| Compound | System | Functional | Remark | Molecular ΔE_ads (negative for binding) [eV] |
|---|---|---|---|---|
| clean tungsten (110) surface | tetrakis(dimethylamido)hafnium adsorbed on a full inhibitor layer of (dimethylamino)trimethylsilane (bound by SiMe3(NMe2) → SiC5H14N* + ½ H2; 2.0 per nm²), slab cell with a surface area of 1.48 nm² | rev-vdW-DF2//r2SCAN+rVV10 | not checked against measurements | -0.57 |
| alpha-cristobalite SiO₂(101) with 4.9 surface OCH₃ sites/nm² | aniline adsorbed, slab cell with a surface area of 1.63 nm² | HSE06-D3(BJ)//r2SCAN+rVV10 | not checked against measurements | -0.65 |